First-principles data

As4Ba2Cu3Mg (No. 115); r2SCAN; mean Bader charge on barium atoms: 1.29 e; mean Bader charge on magnesium atoms: 1.59 e; mean Bader charge on copper atoms: 0.07 e; mean Bader charge on arsenic atoms: -1.09 e
Tl4Ca3F10 (I4/mmm); r2SCAN; mean Bader charge on thallium atoms: 0.86 e; mean Bader charge on calcium atoms: 1.66 e; mean Bader charge on fluorine atoms: -0.84 e
ClFeO4Se (No. 129); r2SCAN+U; mean Bader charge on iron atoms: 1.95 e; mean Bader charge on selenium atoms: 3.05 e; mean Bader charge on chlorine atoms: -0.59 e; mean Bader charge on oxygen atoms: -1.10 e
Bi2CaPbRb2 (No. 72); r2SCAN+rVV10; mean Bader charge on rubidium atoms: 0.73 e; mean Bader charge on calcium atoms: 1.34 e; mean Bader charge on lead atoms: 0.10 e; mean Bader charge on bismuth atoms: -1.45 e
GaIrLa (No. 194); r2SCAN; mean Bader charge on lanthanum atoms: 1.56 e; mean Bader charge on iridium atoms: -1.61 e; mean Bader charge on gallium atoms: 0.05 e
CaGe3Ru (No. 107); r2SCAN; mean Bader charge on calcium atoms: 1.42 e; mean Bader charge on ruthenium atoms: -0.79 e; mean Bader charge on germanium atoms: -0.21 e
Co2Ga9Y3 (No. 71); r2SCAN; mean Bader charge on yttrium atoms: 1.59 e; mean Bader charge on cobalt atoms: -0.39 e; mean Bader charge on gallium atoms: -0.44 e
AlInNb2Pt2 (No. 6); r2SCAN; mean Bader charge on niobium atoms: 1.43 e; mean Bader charge on platinum atoms: -2.50 e; mean Bader charge on indium atoms: 0.33 e; mean Bader charge on aluminum atoms: 1.80 e
Fe3MgO14P4 (No. 14); r2SCAN+U; mean Bader charge on magnesium atoms: 1.81 e; mean Bader charge on iron atoms: 1.54 e; mean Bader charge on phosphorus atoms: 3.88 e; mean Bader charge on oxygen atoms: -1.57 e
LaRuSn (No. 12); r2SCAN; mean Bader charge on lanthanum atoms: 1.30 e; mean Bader charge on ruthenium atoms: -0.99 e; mean Bader charge on tin atoms: -0.31 e
MgAg3Zn2 (Cmmm); r2SCAN; mean Bader charge on magnesium atoms: 1.57 e; mean Bader charge on silver atoms: -0.67 e; mean Bader charge on zinc atoms: 0.21 e
NiRh4Ga3 (R-3m); r2SCAN; mean Bader charge on nickel atoms: 0.28 e; mean Bader charge on rhodium atoms: -0.57 e; mean Bader charge on gallium atoms: 0.67 e
Ta5GaGe2 (I4/mcm); r2SCAN; mean Bader charge on tantalum atoms: 0.69 e; mean Bader charge on gallium atoms: -0.96 e; mean Bader charge on germanium atoms: -1.24 e
BaCaO3Pt (No. 12); r2SCAN; mean Bader charge on barium atoms: 1.48 e; mean Bader charge on calcium atoms: 1.59 e; mean Bader charge on platinum atoms: 0.70 e; mean Bader charge on oxygen atoms: -1.25 e
MnSe4Te (No. 12); r2SCAN+rVV10; mean Bader charge on manganese atoms: 1.16 e; mean Bader charge on tellurium atoms: 0.89 e; mean Bader charge on selenium atoms: -0.51 e
CrB-type BTi; r2SCAN; mean Bader charge on titanium atoms: 1.34 e; mean Bader charge on boron atoms: -1.34 e